HSE06 run on diamond cubic Si [Fd-3m], W on a lattice site (W_Si), minimum-energy configuration at every charge state finished: E_f(strained) − E_f(unstrained) for q = -1 at E_F = E_VBM, hydrostatic ΔV/V_0 = -1.5% = 45 meV, E_f(strained) − E_f(unstrained) for q = -1 at E_F = E_VBM, hydrostatic ΔV/V_0 = +1.5% = -45 meV, ΔE_form (-1% strain, uniaxial stress ∥ [110], q = -1, E_F at VBM, most stable orientation) = -73 meV, ΔE_form (+1% strain, uniaxial stress ∥ [110], q = -1, E_F at VBM, most stable orientation) = -70 meV
HSE06 run on wurtzite GaN, Li–O defect pair (Li_Ga–O_N), minimum-energy configuration at every charge state (remark: not checked against measurements) finished: E_f(strained) − E_f(unstrained) for q = +1 at E_F = E_VBM, hydrostatic ΔV/V_0 = -1.5% = 55 meV, E_f(strained) − E_f(unstrained) for q = +1 at E_F = E_VBM, hydrostatic ΔV/V_0 = +1.5% = -66 meV, E_form(ε_biax = -2%) − E_form(ε_biax = 0), (001) plane, q = +1, E_F = E_V = 186 meV, E_form(ε_biax = +2%) − E_form(ε_biax = 0), (001) plane, q = +1, E_F = E_V = -134 meV, ΔE_form (-1% strain, uniaxial stress ∥ [100], q = +1, E_F at VBM, most stable orientation) = 41 meV, ΔE_form (+1% strain, uniaxial stress ∥ [100], q = +1, E_F at VBM, most stable orientation) = -26 meV
HSE06 run on hexagonal La2O3 [P-3m1], Co on the La site (Co_La), minimum-energy configuration at every charge state (remark: the supercell may bias an open shell's anisotropy; not checked against measurements) finished: E_f(strained) − E_f(unstrained) for q = -2 at E_F = E_VBM, hydrostatic ΔV/V_0 = -1.5% = 50 meV, E_f(strained) − E_f(unstrained) for q = -2 at E_F = E_VBM, hydrostatic ΔV/V_0 = +1.5% = -70 meV, E_form(ε_biax = -2%) − E_form(ε_biax = 0), (001) plane, q = -2, E_F = E_V = 40 meV, E_form(ε_biax = +2%) − E_form(ε_biax = 0), (001) plane, q = -2, E_F = E_V = -382 meV, ΔE_form (-1% strain, uniaxial stress ∥ [100], q = -2, E_F at VBM, most stable orientation) = -69 meV, ΔE_form (+1% strain, uniaxial stress ∥ [100], q = -2, E_F at VBM, most stable orientation) = -60 meV
HSE06 run on 3C-SiC, Mo on the Si site (Mo_Si), minimum-energy configuration at every charge state (remark: not checked against measurements) finished: ΔE^f (q = 0, hydrostatic, ΔV/V_0 = -1.5%) = 165 meV, ΔE^f (q = 0, hydrostatic, ΔV/V_0 = +1.5%) = -159 meV, strain-induced change in formation energy of the defect in charge state 0, most favourable orientation, (001) biaxial strain of -2% = 275 meV, strain-induced change in formation energy of the defect in charge state 0, most favourable orientation, (001) biaxial strain of +2% = -294 meV, change in defect formation energy at -1% strain under uniaxial stress along [110] for charge state 0, most favorable orientation = 73 meV, change in defect formation energy at +1% strain under uniaxial stress along [110] for charge state 0, most favorable orientation = -78 meV
HSE06 run on cubic Y2O3 [Ia-3], H interstitial (H_i), minimum-energy configuration at every charge state (remark: not checked against measurements) finished: E_f(strained) − E_f(unstrained) for q = +1 at E_F = E_VBM, hydrostatic ΔV/V_0 = -1.5% = 37 meV, E_f(strained) − E_f(unstrained) for q = +1 at E_F = E_VBM, hydrostatic ΔV/V_0 = +1.5% = -37 meV, change in defect formation energy at -2% biaxial strain in the (001) plane, most favorable orientation, charge state +1, Fermi level at the VBM = -9 meV, change in defect formation energy at +2% biaxial strain in the (001) plane, most favorable orientation, charge state +1, Fermi level at the VBM = -38 meV, ΔE_form (-1% strain, uniaxial stress ∥ [110], q = +1, E_F at VBM, most stable orientation) = -13 meV, ΔE_form (+1% strain, uniaxial stress ∥ [110], q = +1, E_F at VBM, most stable orientation) = -21 meV
HSE06 run on α-Al2O3 [R-3c], Zn on Al's site, in its lowest form at each charge (remark: the supercell may bias an open shell's anisotropy; not checked against measurements) finished: ΔE^f (q = 0, hydrostatic, ΔV/V_0 = -1.5%) = 107 meV, ΔE_form (-2% biaxial strain, (001) plane, q = 0) = 223 meV, change in defect formation energy at -1% strain under uniaxial stress along [100] for charge state 0, most favorable orientation = 20 meV, change in defect formation energy at +1% strain under uniaxial stress along [100] for charge state 0, most favorable orientation = -63 meV
HSE06 run on baddeleyite-type HfO2, N–vacancy defect pair (N_O–V_O), minimum-energy configuration at every charge state (remark: not checked against measurements) finished: E_f(strained) − E_f(unstrained) for q = +1 at E_F = E_VBM, hydrostatic ΔV/V_0 = -1.5% = 10 meV, E_f(strained) − E_f(unstrained) for q = +1 at E_F = E_VBM, hydrostatic ΔV/V_0 = +1.5% = -15 meV, E_form(ε_biax = -2%) − E_form(ε_biax = 0), (001) plane, q = +1, E_F = E_V = -92 meV, E_form(ε_biax = +2%) − E_form(ε_biax = 0), (001) plane, q = +1, E_F = E_V = -6 meV, formation energy relative to the unstrained crystal at -1% strain under [100] uniaxial stress, charge +1, Fermi energy at the valence band edge = -17 meV, formation energy relative to the unstrained crystal at +1% strain under [100] uniaxial stress, charge +1, Fermi energy at the valence band edge = 14 meV
HSE06 run on wurtzite AlN [P63mc], Mg on Al's site next to interstitial H, in its lowest form at each charge (remark: the pair may not be bound; not checked against measurements) finished: E_f(strained) − E_f(unstrained) for q = -2 at E_F = E_VBM, hydrostatic ΔV/V_0 = -1.5% = 184 meV, E_f(strained) − E_f(unstrained) for q = -2 at E_F = E_VBM, hydrostatic ΔV/V_0 = +1.5% = -186 meV, E_form(ε_biax = -2%) − E_form(ε_biax = 0), (001) plane, q = -2, E_F = E_V = 658 meV, E_form(ε_biax = +2%) − E_form(ε_biax = 0), (001) plane, q = -2, E_F = E_V = -725 meV, ΔE_form (-1% strain, uniaxial stress ∥ [100], q = -2, E_F at VBM, most stable orientation) = 127 meV, ΔE_form (+1% strain, uniaxial stress ∥ [100], q = -2, E_F at VBM, most stable orientation) = -135 meV